Calculated properties

With r2SCAN, we obtain for an In atom (bonded to 5 O; 3.38 Å from the defect) at interstitial H (charge -1; as a hydroxyl; nearest metals Ga at 2.4 Å, Ga at 2.4 Å, In at 2.8 Å, Ga at 2.9 Å and Ga at 3.0 Å) in amorphous indium gallium zinc oxide with an atomic ratio of In:Ga:Zn = 1:2:1 (remark: such values missed their lab check, which had only other elements; a learned potential made the glass; it may ionize in a larger cell; metals trap two of the electrons, and in HSE06 such forms are almost never as stable as charge +1; includes a lasting rearrangement of the glass) a ¹¹⁵In NMR quadrupolar coupling parameter C_Q of -297 MHz and an electric field gradient asymmetry parameter of 0.59. With LAK on r2SCAN geometries, we obtain for an In atom (bonded to 5 O and 1 H; to 5 O without the defect; 2.27 Å from the defect) at interstitial H (charge -1; as H on metal; nearest metals Zn at 1.7 Å, Zn at 1.9 Å, In at 2.3 Å, Zn at 2.5 Å and Zn at 3.1 Å) in amorphous indium gallium zinc oxide with an atomic ratio of In:Ga:Zn = 5:1:6 (remark: such values missed their lab check, which had only other elements; a learned potential made the glass; usually not the lowest form at this charge; includes a lasting rearrangement of the glass) a ¹¹⁵In NMR quadrupolar coupling parameter C_Q of 269 MHz. With r2SCAN, we obtain for an In atom (neighbours O at 2.04, 2.16, 2.39 and 2.51 Å; H at 1.73 Å; nearest metal In at 3.19 Å; 1.73 Å from the defect) at an O vacancy holding one H (charge -1; as H on metal; the missing O was bonded to 2 In and 1 Ga; nearest metals In at 2.0 Å, Ga at 2.2 Å, In at 2.3 Å, In at 3.4 Å and Ga at 3.6 Å) in amorphous indium gallium zinc oxide with an atomic ratio of In:Ga:Zn = 3:1:1 (remark: such values missed their lab check, which had only other elements; a learned potential made the glass; metals trap two of the electrons, and in HSE06 such forms are almost never as stable as charge +1) a ¹¹⁵In NMR quadrupolar coupling parameter C_Q of 439 MHz and an electric field gradient asymmetry parameter of 0.89. With HSE06 on r2SCAN geometries, we obtain for an In atom (neighbours O at 2.08, 2.12, 2.15 and 2.30 Å; H at 1.82 Å; nearest metal Ga at 3.18 Å; 1.82 Å from the defect) at an O vacancy holding two H (charge 0; as two H on metals; the missing O was bonded to 2 In and 2 Ga; nearest metals Ga at 2.2 Å, In at 2.3 Å, In at 2.4 Å, Ga at 2.5 Å and In at 3.4 Å) in amorphous indium gallium zinc oxide with an atomic ratio of In:Ga:Zn = 2:3:1 (remark: such values missed their lab check, which had only other elements; a learned potential made the glass) a ¹¹⁵In NMR quadrupolar coupling parameter C_Q of 143 MHz and an electric field gradient asymmetry parameter of 0.48. With HSE06 on r2SCAN geometries, we obtain for an In atom (bonded to 4 O and 1 H; to 5 O without the defect; 1.92 Å from the defect) at an O vacancy with one H 3.6 Å away (charge -1; as H on metal; the missing O was bonded to 1 In and 3 Zn; the metals nearest to the vacant site are In at 2.0 Å, Zn at 2.1 Å, In at 2.4 Å, In at 2.6 Å and Zn at 3.1 Å) in non-crystalline In-Zn oxide of metal composition In:Zn = 1:1 (remark: such values missed their lab check, which had only other elements; a learned potential made the glass; it may ionize in a larger cell; metals trap two of the electrons, and in HSE06 such forms are almost never as stable as charge +1) a ¹¹⁵In NMR quadrupolar coupling parameter C_Q of 153 MHz. Calculations on an In atom (bonded to 5 O; 2.54 Å from the defect) at interstitial H (charge -1; as a hydroxyl; nearest metals Ga at 2.3 Å, Ga at 2.5 Å, In at 2.5 Å, In at 3.2 Å and In at 3.2 Å) in amorphous In-Ga oxide (In:Ga = 1:1) with LAK on r2SCAN geometries (remark: such values missed their lab check, which had only other elements; a learned potential made the glass; metals trap two of the electrons, and in HSE06 such forms are almost never as stable as charge +1; includes a lasting rearrangement of the glass) yield a ¹¹⁵In NMR quadrupolar coupling parameter C_Q of 220 MHz. Calculations on an In atom (bonded to 5 O; 3.42 Å from the defect) at an O vacancy (charge +2; the missing O was bonded to 2 In and 2 Zn; nearest metals Zn at 2.1 Å, Zn at 2.5 Å, In at 2.5 Å, Zn at 2.9 Å and In at 2.9 Å) in amorphous In-Zn oxide (In:Zn = 1:3) with HSE06 on r2SCAN geometries (remark: such values missed their lab check, which had only other elements; a learned potential made the glass; includes a lasting rearrangement of the glass; the sign means little, as η is near 1) yield a ¹¹⁵In NMR quadrupolar coupling parameter C_Q of 230 MHz. Calculations on an In atom (with a share of the trapped electrons; neighbours O at 2.23, 2.25, 2.28 and 2.30 Å; nearest metal Zn at 3.10 Å; 1.66 Å from the defect) at an O vacancy with one H 3.3 Å away (charge -1; as H on metal; the missing O was bonded to 3 In and 1 Zn; the metals nearest to the vacant site are In at 1.7 Å, In at 2.1 Å, In at 2.5 Å, In at 2.7 Å and Zn at 3.7 Å) in amorphous indium gallium zinc oxide with an atomic ratio of In:Ga:Zn = 3:1:2 with r2SCAN (remark: such values missed their lab check, which had only other elements; a learned potential made the glass; it may ionize in a larger cell; metals trap two of the electrons, and in HSE06 such forms are almost never as stable as charge +1; the sign means little, as η is near 1) yield a ¹¹⁵In NMR quadrupolar coupling parameter C_Q of 78 MHz and an electric field gradient asymmetry parameter of 0.62. Calculations on an In atom (bonded to 6 O; 3.65 Å from the defect) at interstitial H (charge -1; as a hydroxyl; nearest metals Ga at 2.4 Å, In at 2.8 Å, Zn at 2.9 Å, Zn at 3.0 Å and Ga at 3.6 Å) in amorphous indium gallium zinc oxide with an atomic ratio of In:Ga:Zn = 3:2:1 with LAK on r2SCAN geometries (remark: such values missed their lab check, which had only other elements; a learned potential made the glass; it may ionize in a larger cell; metals trap two of the electrons, and in HSE06 such forms are almost never as stable as charge +1; includes a lasting rearrangement of the glass) yield a ¹¹⁵In NMR quadrupolar coupling parameter C_Q of -134 MHz. With LAK on r2SCAN geometries, we obtain for an In atom (bonded to 5 O and 1 H; to 6 O without the defect; 2.08 Å from the defect) at an O vacancy holding one H (charge +1; as H on metal; the missing O was bonded to 4 In; nearest metals In at 2.1 Å, In at 2.2 Å, In at 2.3 Å, In at 2.8 Å and In at 3.8 Å) in amorphous indium gallium zinc oxide with an atomic ratio of In:Ga:Zn = 4:1:1 (remark: such values missed their lab check, which had only other elements; a learned potential made the glass) a ¹¹⁵In NMR quadrupolar coupling parameter C_Q of 247 MHz. Calculations on an In atom (bonded to 6 O; 3.94 Å from the defect) at an O vacancy holding one H (charge -1; as H on metal; the missing O was bonded to 1 Ga and 3 Zn; nearest metals Ga at 1.8 Å, Zn at 1.9 Å, Zn at 2.5 Å, Zn at 2.9 Å and Zn at 3.3 Å) in amorphous indium gallium zinc oxide with an atomic ratio of In:Ga:Zn = 2:1:3 with r2SCAN (remark: such values missed their lab check, which had only other elements; a learned potential made the glass; it may ionize in a larger cell; metals trap two of the electrons, and in HSE06 such forms are almost never as stable as charge +1) yield a ¹¹⁵In NMR quadrupolar coupling parameter C_Q of -350 MHz and an electric field gradient asymmetry parameter of 0.20. Calculations on an In atom (bonded to 4 O and 1 H; to 5 O without the defect; 1.95 Å from the defect) at an O vacancy holding two H (charge +2; as one H on metal and a hydroxyl; the missing O was bonded to 2 In and 2 Zn; nearest metals Zn at 1.9 Å, In at 2.4 Å, Zn at 2.7 Å, In at 2.7 Å and Zn at 3.1 Å) in non-crystalline In-Zn oxide of metal composition In:Zn = 1:2 with HSE06 on r2SCAN geometries (remark: such values missed their lab check, which had only other elements; a learned potential made the glass) yield a ¹¹⁵In NMR quadrupolar coupling parameter C_Q of 284 MHz. Calculations on an In atom (bonded to 5 O at 2.11 to 2.18 Å) in amorphous In-Ga-Zn oxide (In:Ga:Zn = 10:1:1) (defect-free, quenched sample 7) with HSE06 on r2SCAN geometries (remark: such values missed their lab check, which had only other elements; a learned potential made the glass) yield a ¹¹⁵In NMR quadrupolar coupling parameter C_Q of 218 MHz. Calculations on an In atom (neighbours O at 2.04, 2.08, 2.32, 2.38 and 2.52 Å; H at 1.87 Å; nearest metal In at 3.09 Å; 1.87 Å from the defect) at interstitial H (charge -1; as H on metal; nearest metals In at 1.9 Å, In at 1.9 Å, In at 2.3 Å, In at 3.0 Å and Zn at 3.6 Å) in amorphous In-Zn oxide (In:Zn = 5:1) with LAK on r2SCAN geometries (remark: such values missed their lab check, which had only other elements; a learned potential made the glass; usually not the lowest form at this charge) yield a ¹¹⁵In NMR quadrupolar coupling parameter C_Q of 280 MHz and an electric field gradient asymmetry parameter of 0.21. With LAK on r2SCAN geometries, we obtain for an In atom (bonded to 6 O; 3.81 Å from the defect) at interstitial H (charge -1; as a hydroxyl; nearest metals Zn at 2.6 Å, Zn at 2.7 Å, In at 2.7 Å, Ga at 3.0 Å and Zn at 3.2 Å) in amorphous In-Ga-Zn oxide (In:Ga:Zn = 2:1:2) (remark: such values missed their lab check, which had only other elements; a learned potential made the glass; it may ionize in a larger cell; metals trap two of the electrons, and in HSE06 such forms are almost never as stable as charge +1; includes a lasting rearrangement of the glass; the sign means little, as η is near 1) a ¹¹⁵In NMR quadrupolar coupling parameter C_Q of 223 MHz. With r2SCAN, we obtain for an In atom (bonded to 7 O; to 6 O without the defect; 2.86 Å from the defect) at interstitial H (charge -1; as a hydroxyl; nearest metals Ga at 2.4 Å, In at 2.5 Å, In at 2.7 Å, In at 2.7 Å and In at 2.8 Å) in non-crystalline In-Ga oxide of metal composition In:Ga = 2:1 (remark: such values missed their lab check, which had only other elements; a learned potential made the glass; metals trap two of the electrons, and in HSE06 such forms are almost never as stable as charge +1) a ¹¹⁵In NMR quadrupolar coupling parameter C_Q of 260 MHz and an electric field gradient asymmetry parameter of 0.16.